According to r²SCAN, NaBe<sub>4</sub>TaO<sub>7</sub> (#186) has a K<sub>0</sub> of 207 GPa. At the r²SCAN level, GaTh<sub>2</sub>Hf<sub>3</sub>N<sub>3</sub> (#63) shows a ρ<sub>calc</sub> of 12.10 g/cm³, an energy above the convex hull of competing phases of 43 meV atom⁻¹, a cohesive energy E<sub>c</sub> of 6.72 eV/atom and a Fermi-level density of states of 0.43 per eV per atom. At the r²SCAN level, aluminium phosphide (#55) shows a modulus of rigidity of 47 GPa and a Young's modulus of elasticity of 120 GPa. At the r2SCAN+rVV10 level, germanium ditelluride (#164) shows a V/N of 27 A^3/atom.